[binary-encounter-Bethe (BEB) theory on G0W0 levels//ωB97X-D3(BJ)] gaseous Pt(CO)3(NH3), name: amminetricarbonylplatinum (remark: not checked against measurements): total electron-impact ionization cross section at the peak = 19.9 Å², peak position of the electron-impact ionization cross section = 82 eV
[HISS] O interstitial in amorphous In-Ga-Zn-O (In:Ga:Zn = 3:2:1), at a site where it rests at charge 0 as a peroxide ion, with O bonded to Ga at 1.88 Å, In at 2.26 Å, and O bonded to In at 2.10 Å, In at 2.24 Å, Fermi level at the conduction band minimum, against ½O2 (remark: a learned potential made the glass; not checked against measurements, and a related check on crystals missed; one site in one model): formation energy in charge state 0 = 0.58 eV, formation energy in charge state -2 = -1.89 eV
[HSE06 on r2SCAN geometries] In-Ga-O in the amorphous phase (In:Ga at. ratio 1:1), Ga atom (bonded to 5 O at 1.86 to 1.99 Å), defect-free, quenched sample 6 (remark: such values missed their lab check; a learned potential made the glass): nuclear quadrupole coupling constant C_Q of ⁷¹Ga = 23.7 MHz
[RPBE//rev-vdW-DF2] SiCl2 on δ-Ni2Si(100) in the b < a < c setting, Ni-terminated, precovered with SiCl (5.7 nm⁻²), 1.05 nm² cell (remark: the same calculation in rev-vdW-DF2 missed its lab check on clean surfaces; the layer rearranges into a higher form than its reference, and a lower one may exist): adsorption energy (negative values indicate binding) = -1.15 eV, ΔE_ads relative to the clean surface (positive = weaker adsorption) = 0.72 eV
[HSE06 on r2SCAN geometries] In-Ga-O in the amorphous phase (In:Ga at. ratio 3:1), O atom (bonded to 2 In and 1 Ga at 1.83 to 2.10 Å), defect-free, quenched sample 7 (remark: such values missed their lab check; a learned potential made the glass): nuclear quadrupole coupling constant C_Q of ¹⁷O = 5.34 MHz
[a mean-field microkinetic model on RPBE//rev-vdW-DF2 (worse than guessing on published processes)] thermal ALD of TiSi2 from Ti(CH3CH(CH3)O)4 first and Si3H8 second, on an Si-terminated C49-TiSi2(021) surface with a < c < b, doses: 10 Pa for 2 s then 100 Pa for 10 s, with 5 s purges (remark: this model missed its lab check; growth from the precursor alone may be false; the model has no sink for the precursor's carbon, so any that stays limits growth; no growth of TiSi2; that may be false, as this functional puts deposition too far uphill): net number of Si atoms deposited per unit area per cycle at 100 °C = 0.00 atoms/nm², net number of Ti atoms deposited per unit area per cycle at 100 °C = 0.00 atoms/nm², net number of Si atoms deposited per unit area per cycle at 200 °C = 0.00 atoms/nm², net number of Ti atoms deposited per unit area per cycle at 200 °C = 0.00 atoms/nm², net number of Si atoms deposited per unit area per cycle at 300 °C = 0.00 atoms/nm², net number of Ti atoms deposited per unit area per cycle at 300 °C = 0.00 atoms/nm²
[r2SCAN ΔSCF] Ga-Zn-O in the amorphous phase (Ga:Zn at. ratio 1:2), Ga atom (with a share of the trapped electrons; neighbours O at 1.83, 1.89 and 1.90 Å; nearest metal Zn at 2.58 Å; 1.59 Å from the defect) at an O vacancy (charge 0; the missing O was bonded to 1 Ga and 2 Zn; nearest metals Zn at 1.3 Å, Ga at 1.6 Å, Zn at 1.7 Å, Zn at 3.4 Å and Ga at 3.5 Å) (remark: not checked against measurements; a learned potential made the glass): ΔEB(Ga 2p) with respect to the pristine-film Ga average = -0.48 eV
[optB88-vdW//rev-vdW-DF2] CH3CH2OH* → CH3CH2O* + H* step on an Ir(111) slab with 2.5 Me-amd per nm² already adsorbed, 1.61 nm² cell, Me-amd: N,N'-dimethylacetamidinate (remark: the same calculation in rev-vdW-DF2 missed its lab check on clean surfaces' barriers; any barrier to entering the layer is left out): apparent activation energy relative to the gas-phase reactant = -0.21 eV
[RPBE//rev-vdW-DF2] the reaction AlI3* → AlI2* + I* on Al/Ni-terminated NiAl(110) precovered with 8.5 CO per nm², 0.94 nm² cell (remark: any barrier to entering the layer is left out): apparent activation energy relative to the gas-phase reactant = 2.00 eV
[HSE06-D3(BJ)//r2SCAN+rVV10] (101) surface of α-cristobalite SiO2 with a single-silanol density of 4.9 nm⁻², etch step (*CH2)2(*O)SiF + H(g) → (*CH2)2SiF• + *OH (H• breaking the Si-O back bond, from the O side; CH2 in place of two of the site's O neighbours), 1.63 nm² cell: calculated band gap of the thin slab before the reaction step, including surface states = 7.11 eV, slab valence band maximum (VBM) including surface states, relative to vacuum, before reaction = -8.38 eV, lowest unoccupied orbital energy of the initial slab on the absolute vacuum scale = -1.28 eV, calculated Eg of the thin slab at the TS, surface states included = 1.73 eV, calculated energy gap Eg of the thin slab with its surface states after reaction, before product desorption = 2.90 eV
[LAK on r2SCAN geometries] α-Ga2O3 (R-3c) with H on 1.04% of the O sites (6.5×10²⁰ cm⁻³), periodic array of neutral dopants, at the undoped r2SCAN lattice, no spin-orbit coupling (remark: the same calculation in HSE06 missed its lab check; the Fermi level is uncertain): Fermi energy EF above the valence-band maximum (VBM) = 4.703 eV
[r2SCAN with half a core hole] amorphous InGaZnO4 of low density (5.24 g/cm³), O atom (of a hydroxyl; neighbours Zn at 2.12 Å (which has 4 O), In at 2.29 Å (5 O), In at 2.60 Å (6 O); H at 0.986 Å; 0.99 Å from the defect) at interstitial H (charge +1; as a hydroxyl; nearest metals Zn at 2.6 Å, Zn at 2.6 Å, In at 2.8 Å, In at 2.9 Å and Ga at 3.2 Å), 1 eV broadening, energy scale calibrated to ZnO's measured peak (remark: not checked against measurements; a learned potential made the glass): O K-edge XAS peak cross-section (1st of 3 peaks) = 0.76 Mb, O K-edge absorption cross section at the 2nd of 3 peaks = 0.90 Mb, O K-edge NEXAFS cross section at the 3rd of 3 maxima = 1.45 Mb
[PBE0-D3(BJ)/SMD//B3LYP-D4] the aqueous cleavage of the Si-O bond of Si(OSiH3)3-OH (a cluster model of SiO2) by HO2⁻ (keeping its O-O bond), 3 further explicit waters, etchant at 1 mol/L, an alternative to the lowest path found, associative path (remark: this method missed its lab check): ΔG‡(25 °C, largest rise from reactants or any earlier minimum) = 79.4 kJ mol⁻¹
[r2SCAN+rVV10] a free-standing (0001) film of 7 cation layers cut from wurtzite (P63mc) AlN, 2×2 cell, with 3 × (OH⁻ added on the positive face and H⁺ added on the negative face), doped with 1 Ga for Al per 33 Å² cell, dopants in the outermost cation layer at the polarization's negative face (remark: not checked against measurements): mean doping-induced bond-vector change in cation layer 1 from the positive polar face = 0.00 Å, mean doping-induced bond-vector change in cation layer 2 from the positive polar face = 0.00 Å, mean doping-induced bond-vector change in cation layer 3 from the positive polar face = 0.00 Å, mean doping-induced bond-vector change in cation layer 4 from the positive polar face = 0.00 Å, mean doping-induced bond-vector change in cation layer 5 from the positive polar face = 0.01 Å, mean doping-induced bond-vector change in cation layer 6 from the positive polar face = 0.03 Å
[DFT-r2SCAN] SiC in P63mc, #186, Si_i at the 90° C-core Shockley partial in the basal plane, 4H polytype, Burgers vector 1/3⟨1-100⟩, line along ⟨11-20⟩, glide plane (0001), core structure: glide set, with the single-period reconstruction, one defect per 12.3 Å of line (remark: this method missed its lab check in Si; may include the metastable core's own relaxation): defect–dislocation binding energy at midgap EF, q = 0 at the core and q = +2 in the bulk, positive for attraction = 6.44 eV, Eb to the dislocation (q = +1, Eb > 0 attractive) = 7.02 eV, Eb to the dislocation (q = 0, Eb > 0 attractive) = 7.44 eV
[G0W0@ωB97X-D3(BJ)//ωB97X-D3(BJ)] gaseous RhCp(chd), name: (1,3-cyclohexadiene)(cyclopentadienyl)rhodium (remark: not checked against measurements): binding energy of occupied level 25, counted from the highest, with levels of like energy grouped = 26.8 eV
[HISS] zincblende SiGe in F-43m, #216, H(i)-V(Si) pair, an ordered alloy, net spin 2 μB at charge -1 and 1 μB at charge -2 (remark: the spin is unsure; from an extrapolated curve; such barriers missed their lab check, and real ones can be far lower): electron capture barrier Eb (classical, CCD, initial charge state q = -1) = 0.00 eV, classical barrier to hole trapping by the defect in charge state -2, from configuration-coordinate curves = 1.45 eV
[rev-vdW-DF2] hydroxylated α-Al2O3(0001) surface with 15.3 bridging OH groups per nm², band of the Al-O stretch of OH bonded to two Al (mixed with the Al-O stretch of OH bonded to two Al and Ti; the lower in wavenumber of 2 such; one mode per cell) at the reacting site after the step O-SiMe3* + TiCl4 → O-TiCl3* + SiMe3Cl (earlier: SiMe3(NMe2) binds at O-H and loses NMe2 as HNMe2), 1.4 nm² cell (remark: the product may have lower forms): average length of the bonds undergoing the stretching vibration = 1.852 Å
[PBEsol on r2SCAN geometries] ZrB2 in P6/mmm, Mn on Zr's site (remark: not checked against measurements; may not be converged with the cell's size): dissolution energy of Mn with elemental bulk Mn and Zr as reference states = 3.70 eV
[DD-r2SCAN] HfZrO4 in Pc, vacancy of Hf, net spin 1 μB at charge -1 and 0 μB at charge -2 (remark: the host also self-traps holes; such values missed their lab check): vertical emission energy for radiative hole capture at charge state -2 = 0.70 eV, vertical hole photoionization energy of the defect in charge state -1 = 3.87 eV
[DFT-PBEsol] zircon (ZrSiO4), antimony diffusing interstitially, path: the lowest for long-range travel along one line, charge +3 (remark: not checked against measurements): lowest principal component of the activation elastic dipole tensor, transition state minus the orientation average of the ground state (positive if the crystal expands) = -6.1 eV, second-largest eigenvalue of the migration dipole tensor P_sad − ⟨Pgs⟩, ground state averaged over its orientations, positive sign for dilation = -4.7 eV, max. principal value of the migration dipole tensor, transition state minus orientational average of the ground state (> 0 for expansion) = -0.3 eV
[optB86b-vdW on r2SCAN geometries] Ru2Al3 in I4/mmm, #139, rhodium diffusion by exchange with a vacancy, starting from Rh on Al's site and a vacancy of Al, whose lowest pair has Rh moved to Ru's site (remark: not checked against measurements; the host rearranges differently round the pair and the lone vacancy): impurity–vacancy binding energy (positive if attractive) = 0.69 eV
[DD-PBE0 on HSE06 geometries] wurtzite AlN, Zr(Al)-C(N) pair, charge -1, spin 1/2, about Cs symmetry, nucleus: Al with 1 C at 1.91 Å and 3 N at 1.91 to 1.93 Å, 3.29 Å from the atom with the most spin (remark: rough, as it's sensitive to the k-mesh; the isotropic part lacks core polarization): isotropic ²⁷Al HFCC = 26.7 MHz, axial part b of the aluminum-27 hyperfine interaction (A∥ = A_iso + 2b) = 1.84 MHz
[DFT-r2SCAN] amorphous Ga-Zn oxide (Ga:Zn = 5:1), Ga atom (bonded to 4 O; 1.64 Å from the defect) at an O vacancy (charge 0; the missing O was bonded to 3 Ga; nearest metals Ga at 1.6 Å, Ga at 1.6 Å, Ga at 2.9 Å, Zn at 3.7 Å and Ga at 3.7 Å) (remark: not checked against measurements; a learned potential made the glass; with the core hole its sign may differ): initial-state Ga 1s binding energy relative to the average for gallium in the defect-free film = -0.41 eV, initial-state contribution to the Ga 1s binding energy shift, referenced to the same atom with no defect present = -0.23 eV